| formula | space group | theory | elastic constant C<sub>11</sub> [GPa] | elastic constant C<sub>12</sub> [GPa] | elastic constant C<sub>13</sub> [GPa] | elastic constant C<sub>33</sub> [GPa] | elastic constant C<sub>44</sub> [GPa] | elastic constant C<sub>66</sub> [GPa] |
|---|---|---|---|---|---|---|---|---|
| tetragonal MgCo<sub>5</sub>Ga<sub>4</sub> | P4/mmm | r²SCAN | 215 | 93.2 | 83.7 | 221 | 113 | 117 |